With DD-r²SCAN + one-dimensional multiphonon theory with HSE06 coupling, we obtain for Ag on Hf's site in monoclinic HfO2 [P21/c] (net spin 0 μB at charge +1 and 1 μB at charge 0) (remark: one charge is never the lowest (negative U); the carrier changes its orbital on the way; one vibration describes it poorly; from an extrapolated curve; other routes probably dominate; such values missed their lab check badly, and real capture can be far faster) a direct multiphonon capture cross-section at 300 K (electron capture at charge +1) of 1.7e-18 cm².
Calculations on the band of the Si-H stretch of SiH2 bonded to two Si (the higher in wavenumber of 2 such; one mode per cell) at the reacting site before the step Cl* + H* → HCl(g) (with both atoms from the first of two neighbouring top atoms that aren't dimerised (SiH-Cl and SiH-H); each site atom also has an outer H) on otherwise H-covered Si(001)-2×1 (2.4 nm² cell) with PBEsol yield a mean length of the stretching bonds of 1.499 Å.
Calculations on a Ga atom (neighbours O at 1.82, 1.82, 1.84 and 1.87 Å; nearest metal Zn at 2.99 Å) in InGaZnO4 quenched into the amorphous state at 3 K ps⁻¹ (sample 5, generated by quenching, no defect introduced) with r²SCAN (remark: not checked against measurements; a learned potential made the glass) yield an initial-state Ga 1s binding-energy shift (relative to its element's mean in the defect-free film) of -0.56 eV.
With B3LYP-D4/C-PCM with no outer waters, we obtain for aqueous C4H5NO4²⁻ (singlet; ligand, in any protonation state: L-aspartate) a highest harmonic wavenumber of 3562 cm-1.